First-principles data

With DFT-PBE, we obtain for monoclinic AuIn2Sn2 (C2/c) (+3.6% uniaxial deformation along [001]) (remark: doubtful) a strain energy of 3.816 meV atom⁻¹. Calculations on rhombohedral SnGeTe2 (R-3m) with DFT-PBEsol yield a lattice parameter a of 4.305 Å, a unit-cell parameter c of 21.19 Å, a density of 6.542 g cm⁻³, a mean NN distance of 3.013 Å, a d_min(Ge–first shell) of 2.975 Å and a longest Ge–neighbour distance in the first coordination sphere of 2.975 Å. With PET-MAD-S 1.6 (machine-learned potential), we obtain for monoclinic Ta2S5 (C2/m) a formation energy from the elements of -0.82 eV/atom. Calculations on tetragonal PbCl2 (lead chloride) (P4_2/mnm) with DFT-PBE yield a density of 4.463 g cm⁻³, a mean NN distance of 2.920 Å, a lattice parameter a of 6.812 Å, a unit-cell parameter c of 4.461 Å and an average distance from the Pb site to its 6 nearest neighbors of 2.925 Å. In the lab, PbCl2 (cotunnite (Pnmb), Pnma) shows a density of 5.906 g/cm³ (299 K, X-ray diffraction). Calculations on ZrTiSi2 (Pmn21) (-4.5% uniaxial strain along [010]) with DFT-PBEsol yield a volume of 15.6 A^3/atom. With MACE-MPA-0 (machine-learned potential), we obtain for tetragonal PtCuAl2 (P4mm) a volume of 14.5 A^3/atom. Calculations on SnCdO2 (P4mm) (on the lattice of SnZnO2) with r²SCAN+rVV10 yield a reciprocal of the direction-averaged inverse hole effective mass of 0.709 m0. With revTPSS, we obtain for hexagonal SrGa2 (strontium digallide) (P6/mmm) a N(E) within ~0.2 eV of E_F of 0.444 states/eV per atom and an average electron speed at the Fermi level of 5.464 10⁵ m/s. Calculations on Al8Te2Se3S3 (P3m1) with MACE-MPA-0+D3(BJ) (machine-learned potential) yield a lowest optical-branch frequency at the BZ center (negative for an imaginary mode) of 14.91 1/cm. Calculations on monoclinic MgHfSi2O7 (C2) ((010) plane strained biaxially by -1.2%) with DFT-PBE yield a longest Hf–neighbour distance in the first coordination sphere of 2.141 Å and an ε_⊥ (normal to the (010) plane) of 1.098 %. Calculations on MnFePtNi9 (Amm2) (+2.4% biaxial strain in the (001) plane, other dimensions held) with DFT-PBEsol yield a mean NN distance of 2.468 Å, a d_min(Pt–first shell) of 2.537 Å and a longest Pt–neighbour distance in the first coordination sphere of 2.583 Å. Calculations on cubic HfFe2 (Fd-3m) (antiferromagnetic order between adjacent (001) planes) with DFT-PBEsol yield a N(E) within ~0.2 eV of E_F of 1.469 states/eV per atom, a largest local magnetic moment (spin contribution) of 0.675 μ_B and a total energy with respect to the ferromagnetically initialised solution of 97.53 meV per Fe atom.